| formula | case | theory | QTAIM atomic charge of Ge in the ground state [e] | shift in the QTAIM atomic charge of Ge from its value in the defect-free crystal [e] |
|---|---|---|---|---|
| diamond-cubic Ge | complex formed by a substitutional sulfur dopant and the vacancy, at the measured lattice, charge -2, atom: Ge with 1 S at 2.41 Å and 3 Ge at 2.45 to 2.48 Å, 2.4 Å from the defect | DFT (r2SCAN) | 0.24 | 0.24 |